Ba2HfSe4 [I4/mmm]
functional: PET-OMAD-S+D3(BJ) (machine-learned potential)
formation energy from the elements: -1.74 eV/atom